GaAs, boron–gallium complex (B_Ga–Ga_As), charge +1, spin 1/2, about Cs symmetry, nucleus: As with 4 Ga at 2.44 to 2.47 Å, 4.04 Å from the atom with the most spin, mean of 2 alike
functional: DD-PBE0 on HSE06 geometries
remark: probably depends on the cell's size; the isotropic part lacks core polarization
A_iso(⁷⁵As): 34.3 MHz
axial hyperfine interaction parameter b for ⁷⁵As (where A∥ = a + 2b): 25.4 MHz